[PBE] FePt2Ni (P4/mmm, #123): total magnetic moment per atom = 1.19 Bohr magnetons per atom
[SevenNet-l3i5 (machine-learned potential)] Mg2LiAu (P-3m1, #164), SL with (m, n) = (3, 3): mean atomic volume = 18.7 Å³ per atom
[PBE+D3(BJ)] bulk Janus 3R-MoSSe: hole effective mass m_h* harmonically averaged over directions = 0.774 m_0, G_H = 42.77 GPa, VRH Young's modulus = 103.6 GPa, elastic stiffness c11 = 209.0 GPa, elastic stiffness c12 = 49.45 GPa, elastic stiffness c13 = 17.33 GPa
[PET-OMAD-S (machine-learned potential)] SnPbCSi (Pmm2, #25), SL with (m, n) = (1, 1): bulk modulus B = 70 GPa
[PBE] ScInGaN3 (Cm): density ρ = 5.352 g/cm3, average nearest-neighbor distance = 2.032 Å, lattice parameter a = 5.971 Å, b = 10.38 Å, lattice parameter c = 5.435 Å, β angle of the conventional unit cell = 90.17 deg
[PBE] TaNb3As2P2 (Pmm2): N(E) within ~0.4 eV of E_F = 0.242 states/eV per atom
[HSE03] InTe, atomically thin sheet, bilayer, parallel stacking, Te over Te: E_vac − E_CBM = 3.78 eV
[PBE] In2SbAs (P3m1, #156), SL with (m, n) = (1, 1): density ρ = 5.358 g/cm3, average nearest-neighbor distance = 2.734 Å, lattice parameter a = 4.525 Å, lattice parameter c = 7.449 Å, Sb–neighbour distance averaged over the 4 closest atoms = 2.833 Å, As–neighbour distance averaged over the 4 closest atoms = 2.727 Å
[r²SCANh] WO3 (R-3c): calculated band gap = 1.82 eV [measured: WO3 (monoclinic, P21/c): band gap 2.8 eV]
[PBE] PdRuFe4 (Cmme), 2 + 2 superlattice: spin polarization P close to the Fermi level = -15.40 %, maximum local spin moment = 2.741 μ_B
[HSE06] MoTe2, sheet, two layers, turned 180°, Te over Te: calculated lowest direct bandgap = 1.654 eV
[PBEsol] hexagonal FeTe (P63/mmc): N(E) within ~0.4 eV of E_F = 0.905 states/eV per atom, spin polarization P close to the Fermi level = -19.41 %, maximum local spin moment = 1.492 μ_B [measured: FeTe (P4/nmm): ordered moment 2 μB (for Fe, approximate, slightly off-stoichiometric)]